Simulation summary

Al₂O₃ (space group R3̄c, rhombohedral), corundum-type structure, in tension along [10-11], other stresses relaxed by r²SCAN → lowest phonon frequency (over a small supercell's wavevectors without the translations, negative if imaginary, at 12.5% tensile strain) 2.66 THz
TiN (space group Fm-3m), in biaxial tension in (110), equal strains in the plane, free along its normal by r²SCAN (remark: run without spin, though a magnetic state lies lower at the highest stress; past the first instability in r2SCAN) → lowest phonon frequency (over a small supercell's wavevectors without the translations, negative if imaginary, at 10% biaxial strain) -2.27 THz, lowest phonon frequency (over a small supercell's wavevectors without the translations, negative if imaginary, at 12% biaxial strain) -3.97 THz, lowest phonon frequency (over a small supercell's wavevectors without the translations, negative if imaginary, at 20% biaxial strain) -8.09 THz
TaLiO₃ (space group R3c, rhombohedral), LiNbO3-type structure, in shear on (0001) along [2-1-10], other stresses relaxed by r²SCAN → lowest phonon frequency (of the zone-centre optical modes, negative if imaginary, at 12.2% shear strain) 3.87 THz
CoSi₂ (space group Fm3̄m, cubic), fluorite-type structure, in tension along [221], other stresses relaxed by r²SCAN → lowest phonon frequency (over a small supercell's wavevectors without the translations, negative if imaginary, at 7.5% tensile strain) 2.40 THz
NiSi (space group Pnma, orthorhombic), MnP-type structure, axes b < a < c, in tension along [010], other stresses relaxed by r²SCAN → lowest phonon frequency (over a small supercell's wavevectors without the translations, negative if imaginary, at 15.8% tensile strain) 2.15 THz
TaN (space group P-6m2), WC-type structure, in tension along [10-10], other stresses relaxed by r²SCAN → lowest phonon frequency (over a small supercell's wavevectors without the translations, negative if imaginary, at 17.5% tensile strain) 1.64 THz
GaAs (space group F4̄3m, cubic), under a constant hydrostatic tension of 2 GPa, in tension along [100], other stresses relaxed, stress and strain counted from the hydrostatic state by r²SCAN → lowest phonon frequency (over a small supercell's wavevectors without the translations, negative if imaginary, at 27.5% tensile strain) 1.56 THz
Cu (space group Fm3̄m, cubic), in shear on (110) along [1-10], other stresses relaxed by r²SCAN → lowest phonon frequency (over a small supercell's wavevectors without the translations, negative if imaginary, at 12.2% shear strain) 2.38 THz
Ta (space group Im-3m), in shear on (112) along [11-1], other stresses relaxed by r²SCAN → lowest phonon frequency (over a small supercell's wavevectors without the translations, negative if imaginary, at 8.8% shear strain) 1.42 THz
WSi2 (space group I4/mmm), C11b structure, in tension along [101], other stresses relaxed by r²SCAN (remark: past the first instability in r2SCAN) → lowest phonon frequency (over a small supercell's wavevectors without the translations, negative if imaginary, at 12.5% tensile strain) -1.54 THz
AlRu (space group Pm3̄m, cubic), under a constant hydrostatic pressure of 4 GPa, in shear on (110) along [001], other stresses relaxed, stress and strain counted from the hydrostatic state by r²SCAN (remark: run without spin, though a magnetic state lies lower at the highest stress; past the first instability in r2SCAN) → lowest phonon frequency (over a small supercell's wavevectors without the translations, negative if imaginary, at 21% shear strain) -2.29 THz
SiC (space group P6₃mc, hexagonal), 4H polytype, in hydrostatic tension by r²SCAN → lowest phonon frequency (over a small supercell's wavevectors without the translations, negative if imaginary, at 12% mean linear strain) 5.26 THz
Ir (space group Fm3̄m, cubic), in tension along [111], other stresses relaxed by r²SCAN (remark: past the first instability in r2SCAN) → lowest phonon frequency (over a small supercell's wavevectors without the translations, negative if imaginary, at 10% tensile strain) -1.76 THz, lowest phonon frequency (over a small supercell's wavevectors without the translations, negative if imaginary, at 15% tensile strain) -3.25 THz
Mo (space group Im3̄m, cubic), in uniaxial strain normal to (110), lateral lattice held by r²SCAN (remark: past the first instability in r2SCAN) → lowest phonon frequency (over a small supercell's wavevectors without the translations, negative if imaginary, at 21% tensile strain) -0.36 THz, lowest phonon frequency (over a small supercell's wavevectors without the translations, negative if imaginary, at 24% tensile strain) -2.02 THz
CeO₂ (space group Fm3̄m, cubic), fluorite-type structure, in tension along [111], other stresses relaxed by r²SCAN → lowest phonon frequency (over a small supercell's wavevectors without the translations, negative if imaginary, at 12.5% tensile strain) -0.49 THz
MoSi2 (space group I4/mmm), C11b structure, in biaxial tension in (001), equal strains in the plane, free along its normal by r²SCAN → lowest phonon frequency (over a small supercell's wavevectors without the translations, negative if imaginary, at 12% biaxial strain) 0.89 THz
BN (space group P63/mmc), layered hexagonal structure, in tension along [0001], other stresses relaxed by r²SCAN+rVV10 → lowest phonon frequency (over a small supercell's wavevectors without the translations, negative if imaginary, at 12.5% tensile strain) 0.62 THz
Ag (space group Fm3̄m, cubic), in tension along [110], other stresses relaxed by r²SCAN → lowest phonon frequency (over a small supercell's wavevectors without the translations, negative if imaginary, at 6.2% tensile strain) 1.07 THz
RuSi (space group Pm3̄m, cubic), in tension along [111], other stresses relaxed by r²SCAN (remark: past the first instability in r2SCAN) → lowest phonon frequency (over a small supercell's wavevectors without the translations, negative if imaginary, at 10% tensile strain) -2.66 THz, lowest phonon frequency (over a small supercell's wavevectors without the translations, negative if imaginary, at 17.5% tensile strain) -4.24 THz
InP (space group F4̄3m, cubic), in compression along [110], other stresses relaxed by r²SCAN (remark: past the first instability in r2SCAN) → lowest phonon frequency (over a small supercell's wavevectors without the translations, negative if imaginary, at 14% compressive strain) 1.12 THz, lowest phonon frequency (over a small supercell's wavevectors without the translations, negative if imaginary, at 16% compressive strain) 0.69 THz, lowest phonon frequency (over a small supercell's wavevectors without the translations, negative if imaginary, at 18% compressive strain) -1.07 THz
AlNi (space group Pm3̄m, cubic), in compression along [111], other stresses relaxed by r²SCAN (remark: past the first instability in r2SCAN) → lowest phonon frequency (over a small supercell's wavevectors without the translations, negative if imaginary, at 12% compressive strain) -0.94 THz, lowest phonon frequency (over a small supercell's wavevectors without the translations, negative if imaginary, at 20% compressive strain) -5.27 THz, lowest phonon frequency (over a small supercell's wavevectors without the translations, negative if imaginary, at 30% compressive strain) -11.77 THz
BAs (space group F4̄3m, cubic), in shear on (111) along [11-2], other stresses relaxed by r²SCAN → lowest phonon frequency (over a small supercell's wavevectors without the translations, negative if imaginary, at 35% shear strain) 3.93 THz